First-principles data

We ran ωB97M-V//ωB97X-D3(BJ) on gaseous Al(Me-amd) (name: (N,N'-dimethylacetamidinato)aluminium) (remark: the ion is at best metastable) and found that its C 2p share of the extra electron's orbital in the relaxed anion is 36 %, its Al 3p share of the extra electron's orbital in the relaxed anion is 30 %, its N 2p share of the extra electron's orbital in the relaxed anion is 16 %, its H 1s share of the extra electron's orbital in the relaxed anion is 8 %, its share of the extra electron's orbital in the relaxed anion that lies outside the free atoms' occupied shells is 6 % and its root-mean-square radius of the extra electron's orbital in the relaxed anion is 2.4 Å. When rutile TaO<sub>2</sub> in P4<sub>2</sub>/mnm (r2SCAN structure) is calculated with r²SCAN (remark: the lattice has imaginary phonons at 295 K in one or more functionals), the product ρλ of resistivity and mean free path (constant mean free path, along a) is 22.6 ×10⁻¹⁶ Ω m², the product ρλ of resistivity and mean free path (constant mean free path, along c) is 6.36 ×10⁻¹⁶ Ω m² and the product ρλ of resistivity and mean free path (constant mean free path, from the conductivity's mean over directions) is 12.2 ×10⁻¹⁶ Ω m².